Computed values

At the DD-r²SCAN level, the Cl_{O}–Si_{Al} complex in corundum (alumina) (in its lowest form at each charge) (remark: not checked against measurements) shows a lowest principal value of the force dipole tensor at defect charge q = 0 (positive when it dilates the crystal) of 23.6 eV, a middle principal value of the elastic dipole tensor P_ij at q = 0 (positive = expands the crystal) of 31.8 eV and a maximum eigenvalue of the elastic dipole tensor P_ij for q = 0 (positive = expansive) of 41.7 eV.

According to HSEsol, the Ga_{Si}–Li_{i} complex in low quartz (silica) (in its lowest form at each charge) (remark: not checked against measurements) has a lowest principal value of the force dipole tensor at defect charge q = 0 (positive when it dilates the crystal) of 1.2 eV, a middle principal value of the elastic dipole tensor P_ij at q = 0 (positive = expands the crystal) of 1.8 eV and a maximum eigenvalue of the elastic dipole tensor P_ij for q = 0 (positive = expansive) of 6.0 eV.

According to DFT (r2SCAN), the N_{O}–Y_{Zr} complex in ordered Hf0.5Zr0.5O2 (Pc, No. 7) (an ordered alloy, in its lowest form at each charge) (remark: not checked against measurements) has a lowest principal value of the force dipole tensor at defect charge q = 0 (positive when it dilates the crystal) of 3.8 eV, a middle principal value of the elastic dipole tensor P_ij at q = 0 (positive = expands the crystal) of 15.9 eV and a maximum eigenvalue of the elastic dipole tensor P_ij for q = 0 (positive = expansive) of 21.7 eV.

According to DD-r²SCAN, the N_{O}–Nb_{Sn} complex in rutile tin dioxide (P4_2/mnm, No. 136) (in its lowest form at each charge) (remark: the pair may not be bound; the supercell may bias an open shell's anisotropy; not checked against measurements) has a P_min (q = +1, E_F at VBM), lowest principal value of the elastic dipole tensor P_ij (P > 0 for expansion) of -0.6 eV, an intermediate principal value of the elastic dipole tensor (positive = expansive) for charge state +1, Fermi level at the VBM of 2.3 eV and a highest principal component of the elastic dipole tensor, P_max (charge state +1, Fermi level at the valence band maximum, positive for expansion of the host) of 2.3 eV.

According to hybrid DFT (HSE06), the Ca_{Al}–Li_{Al} complex in aluminum nitride (AlN) (in its lowest form at each charge) (remark: not checked against measurements) has a P_min (q = -2, E_F at VBM), lowest principal value of the elastic dipole tensor P_ij (P > 0 for expansion) of 1.4 eV, an intermediate principal value of the elastic dipole tensor (positive = expansive) for charge state -2, Fermi level at the VBM of 31.2 eV and a highest principal component of the elastic dipole tensor, P_max (charge state -2, Fermi level at the valence band maximum, positive for expansion of the host) of 31.8 eV.

According to hybrid DFT (HSE06), the Hf_{Ge}–Va_{Ge} complex in hexagonal germanium dioxide (in its lowest form at each charge) (remark: not checked against measurements) has a lowest principal value of the force dipole tensor at defect charge q = 0 (positive when it dilates the crystal) of -14.1 eV, a middle principal value of the elastic dipole tensor P_ij at q = 0 (positive = expands the crystal) of -1.8 eV and a maximum eigenvalue of the elastic dipole tensor P_ij for q = 0 (positive = expansive) of 6.2 eV.

At the DFT (r2SCAN) level, Sc on Si's site next to interstitial H in 4H-SiC (P63mc) (in its lowest form at each charge) (remark: not checked against measurements) shows a P_min (q = -2, E_F at VBM), lowest principal value of the elastic dipole tensor P_ij (P > 0 for expansion) of 16.1 eV, an intermediate principal value of the elastic dipole tensor (positive = expansive) for charge state -2, Fermi level at the VBM of 16.9 eV and a highest principal component of the elastic dipole tensor, P_max (charge state -2, Fermi level at the valence band maximum, positive for expansion of the host) of 20.1 eV.

According to hybrid DFT (HSE06), the Be_{B}–C_{N} complex in cubic boron nitride (in its lowest form at each charge) (remark: not checked against measurements) has a lowest principal value of the force dipole tensor at defect charge q = 0 (positive when it dilates the crystal) of 6.4 eV, a middle principal value of the elastic dipole tensor P_ij at q = 0 (positive = expands the crystal) of 15.4 eV and a maximum eigenvalue of the elastic dipole tensor P_ij for q = 0 (positive = expansive) of 15.4 eV.

At the DD-r²SCAN level, the Cl_{O}–La_{Zr} complex in baddeleyite (zirconia) (in its lowest form at each charge) (remark: not checked against measurements) shows a P_min (q = +2, E_F at VBM), lowest principal value of the elastic dipole tensor P_ij (P > 0 for expansion) of 16.2 eV, an intermediate principal value of the elastic dipole tensor (positive = expansive) for charge state +2, Fermi level at the VBM of 29.6 eV and a highest principal component of the elastic dipole tensor, P_max (charge state +2, Fermi level at the valence band maximum, positive for expansion of the host) of 32.0 eV.

At the DFT (r2SCAN) level, the Mo_{In}–N_{O} complex in bixbyite indium oxide (Ia-3, No. 206) (in its lowest form at each charge) (remark: the supercell may bias an open shell's anisotropy; not checked against measurements) shows a P_min (q = +1, E_F at VBM), lowest principal value of the elastic dipole tensor P_ij (P > 0 for expansion) of -4.8 eV, an intermediate principal value of the elastic dipole tensor (positive = expansive) for charge state +1, Fermi level at the VBM of -3.7 eV and a highest principal component of the elastic dipole tensor, P_max (charge state +1, Fermi level at the valence band maximum, positive for expansion of the host) of -2.3 eV.

According to DFT (r2SCAN), the F_{O}–Mg_{Sc} complex in cubic scandium oxide (in its lowest form at each charge) (remark: not checked against measurements) has a lowest principal value of the force dipole tensor at defect charge q = 0 (positive when it dilates the crystal) of -2.3 eV, a middle principal value of the elastic dipole tensor P_ij at q = 0 (positive = expands the crystal) of -1.1 eV and a maximum eigenvalue of the elastic dipole tensor P_ij for q = 0 (positive = expansive) of -0.7 eV.

According to DD-r²SCAN, S on O's site next to interstitial Cu in monoclinic HfO2 (P21/c) (in its lowest form at each charge) (remark: not checked against measurements) has a P_min (q = +1, E_F at VBM), lowest principal value of the elastic dipole tensor P_ij (P > 0 for expansion) of 3.7 eV, an intermediate principal value of the elastic dipole tensor (positive = expansive) for charge state +1, Fermi level at the VBM of 10.6 eV and a highest principal component of the elastic dipole tensor, P_max (charge state +1, Fermi level at the valence band maximum, positive for expansion of the host) of 29.9 eV.

At the DD-r²SCAN level, S on P's site next to Zn on Ga's site in zinc-blende GaP (F-43m) (in its lowest form at each charge) (remark: not checked against measurements) shows a lowest principal value of the force dipole tensor at defect charge q = 0 (positive when it dilates the crystal) of -0.2 eV, a middle principal value of the elastic dipole tensor P_ij at q = 0 (positive = expands the crystal) of 0.1 eV and a maximum eigenvalue of the elastic dipole tensor P_ij for q = 0 (positive = expansive) of 0.1 eV.

At the DD-r²SCAN level, substitutional vanadium on the Ga site in CuAu-type In0.5Ga0.5As (an ordered alloy, in its lowest form at each charge) (remark: not checked against measurements) shows a lowest principal value of the force dipole tensor at defect charge q = 0 (positive when it dilates the crystal) of -0.2 eV, a middle principal value of the elastic dipole tensor P_ij at q = 0 (positive = expands the crystal) of 1.0 eV and a maximum eigenvalue of the elastic dipole tensor P_ij for q = 0 (positive = expansive) of 1.0 eV.

At the DD-r²SCAN level, the Mg_{C}–H_{i} complex in carbon (C) (Fd-3m, No. 227) (in its lowest form at each charge) shows a P_min (q = -1, E_F at VBM), lowest principal value of the elastic dipole tensor P_ij (P > 0 for expansion) of 26.1 eV, an intermediate principal value of the elastic dipole tensor (positive = expansive) for charge state -1, Fermi level at the VBM of 43.5 eV and a highest principal component of the elastic dipole tensor, P_max (charge state -1, Fermi level at the valence band maximum, positive for expansion of the host) of 45.5 eV.

At the DFT (PBEsol) level, N_{i} in wurtzite beryllium oxide (in the lowest form on its migration path) (remark: not checked against measurements) shows a P_min (q = -3, E_F at VBM), lowest principal value of the elastic dipole tensor P_ij (P > 0 for expansion) of 20.3 eV, an intermediate principal value of the elastic dipole tensor (positive = expansive) for charge state -3, Fermi level at the VBM of 33.5 eV and a highest principal component of the elastic dipole tensor, P_max (charge state -3, Fermi level at the valence band maximum, positive for expansion of the host) of 40.6 eV.

According to hybrid DFT (HSE06), Bi on Si's site next to interstitial N in diamond cubic Si (Fd-3m) (in its lowest form at each charge) has a lowest principal value of the force dipole tensor at defect charge q = 0 (positive when it dilates the crystal) of 9.5 eV, a middle principal value of the elastic dipole tensor P_ij at q = 0 (positive = expands the crystal) of 10.2 eV and a maximum eigenvalue of the elastic dipole tensor P_ij for q = 0 (positive = expansive) of 22.3 eV.

At the DD-r²SCAN level, the In_{Ga}–H_{i} complex in gallium nitride (GaN) (in its lowest form at each charge) (remark: not checked against measurements) shows a P_min (q = +1, E_F at VBM), lowest principal value of the elastic dipole tensor P_ij (P > 0 for expansion) of 10.5 eV, an intermediate principal value of the elastic dipole tensor (positive = expansive) for charge state +1, Fermi level at the VBM of 13.8 eV and a highest principal component of the elastic dipole tensor, P_max (charge state +1, Fermi level at the valence band maximum, positive for expansion of the host) of 16.5 eV.

At the DFT (r2SCAN) level, the As_{N}–Va_{N} complex in θ-tantalum nitride (in the lowest form on its migration path) (remark: a rival form or path lies close; a doubtful electronic state; not checked against measurements) shows a lowest principal value of the force dipole tensor (positive when it dilates the crystal) of 30.6 eV, a middle principal value of the elastic dipole tensor P_ij (positive = expands the crystal) of 30.6 eV and a P_1 (elastic dipole principal values ordered P_1 ≥ P_2 ≥ P_3, positive for dilatation of the crystal) of 31.5 eV.

At the DD-r²SCAN level, S on P's site next to interstitial H in zinc-blende InP (F-43m) (in its lowest form at each charge) (remark: the pair may not be bound) shows a P_min (q = +2, E_F at VBM), lowest principal value of the elastic dipole tensor P_ij (P > 0 for expansion) of 6.7 eV, an intermediate principal value of the elastic dipole tensor (positive = expansive) for charge state +2, Fermi level at the VBM of 7.1 eV and a highest principal component of the elastic dipole tensor, P_max (charge state +2, Fermi level at the valence band maximum, positive for expansion of the host) of 9.9 eV.

At the DFT (r2SCAN) level, Ca on Ga's site next to Fe on Ga's site in β-Ga2O3 (C2/m) (in its lowest form at each charge) (remark: the supercell may bias an open shell's anisotropy; not checked against measurements) shows a P_min (q = +1, E_F at VBM), lowest principal value of the elastic dipole tensor P_ij (P > 0 for expansion) of 6.9 eV, an intermediate principal value of the elastic dipole tensor (positive = expansive) for charge state +1, Fermi level at the VBM of 8.1 eV and a highest principal component of the elastic dipole tensor, P_max (charge state +1, Fermi level at the valence band maximum, positive for expansion of the host) of 12.5 eV.

According to DD-r²SCAN, the Hf_{Si}–O_{i} complex in β-silicon nitride (in its lowest form at each charge) (remark: not checked against measurements) has a lowest principal value of the force dipole tensor at defect charge q = 0 (positive when it dilates the crystal) of 17.4 eV, a middle principal value of the elastic dipole tensor P_ij at q = 0 (positive = expands the crystal) of 23.4 eV and a maximum eigenvalue of the elastic dipole tensor P_ij for q = 0 (positive = expansive) of 30.6 eV.

According to DFT (r2SCAN), Mn_{i} in zircon (ZrSiO4) (in the lowest form on its migration path) (remark: the supercell may bias an open shell's anisotropy; not checked against measurements) has a P_min (q = +3, E_F at VBM), lowest principal value of the elastic dipole tensor P_ij (P > 0 for expansion) of 11.9 eV, an intermediate principal value of the elastic dipole tensor (positive = expansive) for charge state +3, Fermi level at the VBM of 13.9 eV and a highest principal component of the elastic dipole tensor, P_max (charge state +3, Fermi level at the valence band maximum, positive for expansion of the host) of 20.8 eV.

According to DFT (r2SCAN), the Ti_{Nb}–Va_{Nb} complex in niobium (Nb) (in the lowest form on its migration path) (remark: a rival form or path lies close; the same calculation in PBEsol missed its lab check) has a lowest principal value of the force dipole tensor (positive when it dilates the crystal) of -12.4 eV, a middle principal value of the elastic dipole tensor P_ij (positive = expands the crystal) of -8.2 eV and a P_1 (elastic dipole principal values ordered P_1 ≥ P_2 ≥ P_3, positive for dilatation of the crystal) of -8.2 eV.